DFT results

carbon substituting for silicon with added fluorine close to the interface of SiO₂ with the (0001) and (000-1) faces of 4H-SiC (3.2 Å from the SiO₂/4H-SiC(0001) Si-face interface (interface 1), on the 4H-SiC side) was studied in HSE06 (remark: one site in one model; a metastable level; includes a wider rearrangement of the stack; its depth differs with its charge; this method missed its lab check), where its thermodynamic transition level ε(+2/+1) relative to the 4H-SiC valence band maximum equals 0.22 eV.